NbWSSe3 (space group P3m1), -0.5% biaxial strain in the (0001) plane | PBE+D3(BJ) | density of states within about 0.2 eV of the Fermi level: 0.454 states/eV per atom
ZrCuPb (space group P6_3/mmc, hexagonal) | r2SCAN meta-GGA | density of states within about 0.2 eV of the Fermi level: 0.354 states/eV per atom